Calculated properties

With SOGGA, we obtain for AuZnInSe₃ (Cm, #8) a ΔEf of -0.33 eV atom⁻¹. With DFT (PBEsol), we obtain for HfTaZr₂Ge₂ (P4mm, #99) (remark: without LO-TO splitting) a highest-frequency Γ mode without LO–TO splitting of 275 cm^-1. Calculations on ordered InGaSn₀.₅Ge₀.₅S₃ (Amm2, #38) with r2SCAN meta-GGA yield a calculated density of 4.959 g/cm³, an average nearest-neighbour interatomic distance of 2.659 Å, an a-axis lattice constant of 5.489 Å, a cell parameter along the b axis of 5.487 Å, a unit-cell edge length c of 16.74 Å and an average S-site bond length (6 nearest neighbors) of 2.761 Å. With DFT (PBEsol), we obtain for MgLi₃ (Pm3̄m, #221) an atomic volume of 19.9 Å³ per atom. Calculations on SrSnS₃ (Cmcm, #63) with DFT (PBEsol) yield a compression modulus of 62 GPa. Calculations on fcc Ar (Fm-3m) with GLLB-SC yield a calculated energy band gap of 15.29 eV. Measurements on Ar (Fm-3m) find a band gap of 13.85 eV (solid, exciton series limit, solidified gas, electron energy loss). With MACE-MPA-0 (machine-learned potential), we obtain for Ta₂MoCo₆Al₃ (P4/mmm, #123) an atomic volume of 12.8 Å³ per atom. With rev-vdW-DF2, we obtain for PbH₃F (Pnma, #62) an electron effective mass of 0.53 m0. With HISS, we obtain for CrAl (Fd3̄m, #227) (ε_biax = -1.5% in the (110) plane) a calculated energy band gap of 0.69 eV. With r2SCAN meta-GGA, we obtain for Cs4AsI (P4/mmm) (P2/m order with 67% unlike pairs) a calculated density of 3.495 g/cm³ and an average nearest-neighbour interatomic distance of 3.749 Å. With r2SCAN meta-GGA, we obtain for LuPt3Ge (P4mm) a calculated density of 14.95 g/cm³, an average nearest-neighbour interatomic distance of 2.501 Å, an a-axis lattice constant of 3.991 Å, a unit-cell edge length c of 5.808 Å and an average Lu-site bond length (12 nearest neighbors) of 3.114 Å. With r2SCAN meta-GGA, we obtain for Cd₂GeSe₄ (Aem2, #39) a relative energy vs. I4̄2m ordering of 69.61 meV per atom. With r2SCAN meta-GGA, we obtain for AcLaTl2Te3Se (C2/m) (Cm order with 42% unlike pairs) a hole eff. mass (directional harmonic avg.) of 0.317 m0 and a relative energy vs. Pm ordering of -1.317 meV per atom. With EAM (force field), we obtain for Co4Ni3Cu (P2/m) (+1% uniaxial strain along [010]) an atomic volume of 11.2 Å³ per atom. With r2SCAN meta-GGA, we obtain for TaRuCoPt (Pmmm, #47) an atomic volume of 14.0 Å³ per atom. With HSE06 hybrid DFT, we obtain for Mg₂BeCd₃Te₆ (P3m1, #156) (ε_biax = -1% in the (0001) plane) an atomic volume of 32.2 Å³ per atom. With DFT (PBEsol), we obtain for Co₂RhNi₂Al₅ (Amm2, #38) (ε_biax = -0.5% in the (010) plane) an atomic volume of 11.8 Å³ per atom. With DFT (PBEsol), we obtain for BaCuTeF (P4/nmm, #129) (remark: doubtful) a mean electronic dielectric constant ε∞ of 7.276 and a polarization-averaged long-wavelength refractive index of 2.697. With CAM-B3LYP, we obtain for C10H14MgN4O8 (P-1) (+1.5% biaxial strain in the (001) plane, other dimensions held) a calculated energy band gap of 8.10 eV. Calculations on Sr2CdH6 (P-3m1) with r2SCAN meta-GGA yield a hole eff. mass (directional harmonic avg.) of 0.425 m0, a shear modulus (VRH average) of 33.96 GPa, a Hill Young's modulus EH of 82.73 GPa, an elastic constant C11 of 91.66 GPa and an elastic constant C12 of 27.47 GPa. Calculations on Fe2Cu4SeS3 (Cm) with PBEsol+DMFT yield a largest persistent d-electron local moment in the paramagnet of 0.558 μB, a highest instantaneous on-site magnetic moment of the d electrons of 1.829 μB and a mass enhancement m*/m of 1.426. With GFN1-xTB (tight binding), we obtain for Pb₄CdSe₂Te₃ (I4mm, #107) an atomic volume of 28.4 Å³ per atom. Calculations on NbMoSe4 (P-3m1) (-1% uniaxial strain along [11-20]) with DFT-LDA yield a near-Fermi-level density of states (DOS, window half-width ≈ 0.4 eV) of 0.403 states/eV per atom. With DFT-LDA, we obtain for MoSnPt₃Se₁₀ (P3m1, #156) (remark: doubtful: it includes the strain energy of another functional's geometry) a ΔEf of -0.31 eV atom⁻¹. Calculations on Zn₃SeTe₂ (C222, #21) (ε_biax = -1.5% in the (001) plane) with HSE06 hybrid DFT yield a longest Zn–neighbour distance in the first coordination sphere of 2.674 Å and a strain perpendicular to the (001) plane of 1.170 %. Calculations on MgGaSiN3 (Cc) (+2% biaxial strain in the (001) plane, other dimensions held) with DFT (PBEsol) yield a hole eff. mass (directional harmonic avg.) of 1.309 m0, a strain energy of 11.66 meV per atom and a mean biaxial stress (tension positive) of 8.396 GPa. Calculations on BaNa₂GeSSe₃ (Cmc2₁, #36) with DFT (PBEsol) yield a hole eff. mass (directional harmonic avg.) of 0.969 m0 and a relative energy vs. Cm ordering of -2.377 meV per atom. With r2SCAN meta-GGA, we obtain for stannite Cu₂CdSiTe₄ (I4̄2m, #121) (-4.5% (100) biaxial strain, out-of-plane dimension fixed) a strain energy of 47.16 meV per atom and a mean biaxial stress (tension positive) of -6.565 GPa. Calculations on V₃Ge (Pm3̄n, #223) (cell parameters taken from V₃Sn) with r2SCAN meta-GGA (remark: without LO-TO splitting) yield a highest-frequency Γ mode without LO–TO splitting of 218 cm^-1. Calculations on NiFe₃O₆ (Cmmm, #65) with MS0 yield a total magnetic moment per atom of 0.53 Bohr magnetons per atom. Calculations on T′-La₄Ni₃O₈ (at 2 GPa) with DFT (PBEsol) yield a near-Fermi-level density of states (DOS, window half-width ≈ 0.4 eV) of 0.323 states/eV per atom. Calculations on YbPd₂ (Fd3̄m, #227) with r2SCAN meta-GGA yield a calculated density of 11.82 g/cm³, an average nearest-neighbour interatomic distance of 2.830 Å, an a-axis lattice constant of 7.569 Å and an average Pd-site bond length (6 nearest neighbors) of 2.676 Å.